First-principles data

According to r2SCAN with spin–orbit coupling + Boltzmann transport with a constant mean free path, RhMgLa (No. 62) (DFT-r2SCAN optimised structure, b0 < a0 < c0) (remark: the same calculation in r2SCAN missed its lab check; so anisotropic that a polycrystal's value can lie far from the mean) has an apparent carrier concentration from the magnitude of the mean Hall coefficient at 295 K of 1.84 ×10²² cm⁻³ and a Hall mobility per nanometre of carrier mean free path (T = 295 K) of 1.20 cm²/(V s).
At the PBEsol + Boltzmann transport with a constant mean free path level, Li2Sr3 (P42/mnm) (r2SCAN structure) (remark: the same calculation in r2SCAN missed its lab check; the structure isn't fully relaxed; the mean Hall coefficient's sign depends on the scattering that is assumed) shows an apparent carrier concentration from the magnitude of the mean Hall coefficient at 295 K of 1.74 ×10²² cm⁻³ and a Hall mobility per nanometre of carrier mean free path (T = 295 K) of 1.00 cm²/(V s).